Calculated properties

Q: What does PBEsol+DMFT give for CaCo2Sb2 (space group I4/mmm)?
A: The largest local d moment surviving at long times in the paramagnet is 0.468 Bohr magnetons, the highest instantaneous on-site magnetic moment of the d electrons is 1.411 Bohr magnetons and the mass enhancement m*/m is 1.837.

Q: What does r²SCAN give for the (100) surface of Mg2Cd2HgTe5 (space group Imm2) (9.2 Å film)?
A: The surface energy σ is 0.28 J m⁻².

Task: estimate the r²SCAN+rVV10 result for Co3Ni2Cu3 (space group R3m).
Answer: N(E) within ~0.4 eV of E_F 0.774 states/eV per atom, spin polarisation near the Fermi level -59.40 % and largest atomic spin magnetic moment 1.943 Bohr magnetons

Q: What does PBEsol+U give for the (100) surface of NpOSe (space group P4/nmm) (3.8 Å film)?
A: The ionization energy is 5.90 eV.